Calculated properties

When a Sb substitutional on Si in α-quartz SiO₂ (P3₂21, trigonal) (net charge +1 e) is calculated with r2SCAN meta-GGA (remark: such values missed their lab check; the frozen core may make Si's shifts 10 to 20% too large), the average change in silicon 2p binding energy from its perfect-crystal value for 4 atoms 3.2 Å from the defect center (initial-state approximation) is 1.08 eV.
When a C substitutional on N paired with an O substitutional on N in β-Si₃N₄ (P6₃/m, hexagonal) (charge state 0, N site with 3 Si neighbours at 1.73–1.74 Å and N site with 3 Si neighbours at 1.73 Å) is calculated with r2SCAN meta-GGA (remark: such values missed their lab check; the frozen core may make Si's shifts 10 to 20% too large), the Si 2p initial-state CLS (binding-energy scale, perfect-crystal reference) of one atom at a distance of 1.1 Å from the defect centre is -0.16 eV, the Si 2p initial-state CLS (binding-energy scale, perfect-crystal reference) of one atom at a distance of 2.0 Å from the defect centre is 0.87 eV, the average change in silicon 2p binding energy from its perfect-crystal value for 2 atoms 2.7 Å from the defect center (initial-state approximation) is -0.84 eV and the Si 2p initial-state CLS (binding-energy scale, perfect-crystal reference) of one atom at a distance of 3.1 Å from the defect centre is 0.74 eV.